Computed values

| Crystal | Symmetry | Case | Theory | Remark | Result |
|---|---|---|---|---|---|
| beta-silicon nitride | P6_3/m, hexagonal | K_Si | HSE | this charge state isn't settled | dNN(K–N) at q = +3 2.46 Å; displacement of K from the lattice site in charge state +3 2.34 Å; dNN(K–N) at q = +2 2.26 Å; displacement of K from the lattice site in charge state +2 1.45 Å; dNN(K–N) at q = +1 2.26 Å; displacement of K from the lattice site in charge state +1 1.37 Å |
| aluminum nitride | - | K_Al | r²SCAN | - | dNN(K–N) at q = -1 2.27 Å; displacement of K from the lattice site in charge state -1 0.20 Å; dNN(K–N) at q = -2 2.36 Å; displacement of K from the lattice site in charge state -2 0.14 Å |